Crystal  System  Method  Remark  Segregation energy relative to a substitutional site in bulk Al₃Sc (negative = favorable segregation) [eV]
Ru in place of Sc at the Σ11 (113)[1-10] symmetric tilt boundary of an L1_2 Al₃Sc bicrystal  on the Sc site under the strongest compression, 1 solute/1.11 nm²  r²SCAN  not checked against measurements  -0.10